Computed values

Crystal; Symmetry; Functional; Result
titanium orthosilicate; F-43m; DFT (r2SCAN); "largest Pockels coefficient 5.35 pm/V; largest n3r 20.6 pm/V; largest n3r over the permittivity along the field 4.40 pm/V; refractive index 1.569"
Sb2SeS2; Pnma; HSE06+SOC; "undoped Seebeck coefficient (a, 600 K) 404 μV/K; undoped Seebeck coefficient (a, 900 K) 265 μV/K; undoped Seebeck coefficient (b, 600 K) -49 μV/K; undoped Seebeck coefficient (b, 900 K) -101 μV/K; undoped Seebeck coefficient (c, 600 K) 295 μV/K; undoped Seebeck coefficient (c, 900 K) 142 μV/K"